Simulation summary

r2SCAN+SOC gives an Au_Pt center in tetragonal Pt2Cu3 [P42/m] (site fraction 1/12) an average DOS within approximately ±0.4 eV of the Fermi level of 0.531 states/eV per atom.
LDA gives monoclinic MgNi5AsP [C2/c] an average DOS within approximately ±0.4 eV of the Fermi level of 0.608 states/eV per atom.
PBEsol gives a Mo_W center in tetragonal Sc2WRh9 [P4/mmm] (site fraction 1/4) an average DOS within approximately ±0.4 eV of the Fermi level of 0.877 states/eV per atom.
HSE06 gives a neutral Ir vacancy in SrIr2B2 [Fddd] (30-atom cell) an average DOS within approximately ±0.4 eV of the Fermi level of 0.179 states/eV per atom.